| Crystal | Space group | System | Theory | Remark | Result | lab value |
|---|---|---|---|---|---|---|
| In2GaAsSb2 | Imm2 | (010) surface, 13.5 Å film | DFT (PBEsol) | doubtful: it includes the strain energy of another functional's geometry | surface energy 0.5 J/m2 | - |
| CdZn3Se4 | P-43m | Ga substituting for Cd, 1 in 4 | DFT (PBEsol) | - | substitution energy 1.0 eV | - |
| Ni$_{2}$PtCoSi$_{4}$ (0 0 1) surface | P2$_{1}$/m | 7.7 Å thick film | optB86b-vdW | - | density of states within about 0.2 eV of the Fermi level 0.467 states/eV per atom | - |
| MgPbO$_{2}$ (1 0 0) surface | P4/nmm | 4.8 Å thick film | DFT (PBE) | - | theoretical band gap 0.0 eV | - |
| ZrTiC$_{2}$ (1 1 0) surface | P4/mmm | 15.9 Å thick film | PW91 | - | work function 3.9 eV | - |
| W2Mo2Se7Te | Pm | - | rev-vdW-DF2 | - | lattice constant a 6.890 Å; lattice constant b 3.334 Å; lattice constant c 11.55 Å | - |
| GaAlY$_{2}$O$_{6}$ | R$\bar{3}$ | - | BLYP | - | electron effective mass 0.55 m_e | - |
| GaAlGeO5 | Pc | Cd substituting for Ga (6-fold site), 1 in 4 | DFT (PBE) | - | lattice constant a 5.895 Å; lattice constant b 8.263 Å; lattice constant c 10.26 Å; mean distance from the doped site to its 6 nearest neighbours 2.233 Å; change in volume per atom 4.035 % | - |
| Hf$_{3}$CN$_{2}$ | C2/c | O$_{N}$ (site 1 of 2), sublattice concentration 1/12 | r²SCAN+D3(BJ)-ATM | doubtful: it includes the strain energy of another functional's geometry | substitution energy -1.2 eV | - |
| Bi2Sb2Se3STe2 | Pm | sheet, 2 layers | PBE+D3(BJ) | - | mean distance to the nearest neighbour 2.846 Å; height between the outermost atoms 16.89 Å; mean spacing of the layers 9.629 Å | - |
| monoclinic zirconium oxide (0 0 1) surface | P2$_{1}$/c | 5.3 Å thick film | DFT (PBE) | - | surface energy 1.0 J/m2 | ZrO2 (monoclinic, P21/c): mean surface energy = 2.9 J/m² (surface enthalpy, hydrated surface, averaged over facets, calorimetry on nanoparticles) |
| HfZrSe2Te2 | C2/m | sheet, 2 layers | PBE+D3(BJ) | - | cleavage energy 0.5 J/m2 | - |